Computed values

pair of neutral Lu and Pb atoms in vacuum, for the lowest-energy unrestricted determinant found | scalar-relativistic r²SCAN | spin-squared expectation value ⟨S²⟩ at 1 Å: 0.75 | spin-squared expectation value ⟨S²⟩ at 1.1 Å: 0.75 | spin-squared expectation value ⟨S²⟩ at 1.2 Å: 0.75 | spin-squared expectation value ⟨S²⟩ at 1.3 Å: 0.75 | spin-squared expectation value ⟨S²⟩ at 1.4 Å: 0.75 | spin-squared expectation value ⟨S²⟩ at 1.5 Å: 0.75